DFT results

1. ZnCoPb$_2$S$_4$ in P4/mmm, at 1 GPa: PBEsol density of states within about 0.2 eV of the Fermi level 0.573 states/eV per atom, spin polarisation near the Fermi level -73.50 %, largest spin moment on one atom 1.353 μB
2. Ag$_2$SrSi$_2$ in I4/mmm, -2% biaxial strain in the (001) plane: PBEsol computed band gap 0.0 eV
3. WSe3 in P6/mmm: r2SCAN+D3(BJ) density 5.494 g/cm³, mean distance to the nearest neighbour 2.455 Å, lattice constant a 9.505 Å, lattice constant c 4.876 Å, shortest distance from W to another atom 2.438 Å
4. Co$_2$Pd$_2$GeSi$_3$ in Pm: PET-OMat-S (machine-learned potential) shear modulus (Hill average) 63.97 GPa, Young's modulus (Hill average) 169.2 GPa, Poisson's ratio (Hill average) 0.323, longitudinal speed of sound in a polycrystal 5.771 km/s, transverse speed of sound in a polycrystal 2.953 km/s, elastic Debye temperature 410.6 K
5. NbTiPb$_2$O$_6$ in P4/mmm, -3% uniaxial strain along [110]: PBEsol density of states within about 0.2 eV of the Fermi level 0.233 states/eV per atom, uniaxial stress, positive in tension -5.534 GPa
6. MgLaLuS4 in I4mm: MACE-MPA-0 (machine-learned potential) (remark: without LO-TO splitting) highest zone-center phonon frequency 516 cm⁻¹
7. Li6CS in P-6m2, +3% biaxial strain in the (0001) plane, other dimensions held: PBEsol (remark: doubtful) mean distance to the nearest neighbour 2.197 Å, shortest distance from C to its first shell of neighbours 2.064 Å, longest distance from C to its first shell of neighbours 2.595 Å
8. Bi2SeTe2, sheet: LDA computed smallest direct gap 1.310 eV
9. GaSc$_3$N$_4$ in Pm$\bar{3}$m: PBEsol density 4.979 g/cm³, mean distance to the nearest neighbour 2.215 Å, lattice constant a 4.430 Å, mean distance from the Sc site to its 6 nearest neighbours 2.215 Å
10. PdPtSi$_2$ in Pmc2$_1$, +1.5% shear strain between [010] and [100]: SCAN density of states within about 0.2 eV of the Fermi level 0.243 states/eV per atom
11. Au$_2$Sr$_2$SiGe in Pmm2: PBEsol formation energy -0.7 eV per atom
12. AlLiCs$_2$H$_6$ in Fm$\bar{3}$m: PBEsol hole mass (harmonic mean over directions) 0.736 m_e, shear modulus (Hill average) 9.46 GPa, Young's modulus (Hill average) 25.51 GPa, elastic constant C11 28.34 GPa, elastic constant C12 27.93 GPa
13. ReSnS$_4$ in P$\bar{6}$m2: LAK density of states within about 0.2 eV of the Fermi level 0.320 states/eV per atom
14. In2PAs in P-4m2, -3% biaxial strain in the (001) plane: PBE strain normal to the (001) plane 3.129 %
15. Ga2PAs in Pm, +2.4% biaxial strain in the (010) plane: PBE volume 23 Å³ per atom
16. B1 indium nitride, on the lattice of ScN: PBEsol bulk modulus 300 GPa [experiment: unstrained InN (rocksalt, Fm-3m): bulk modulus 170 GPa]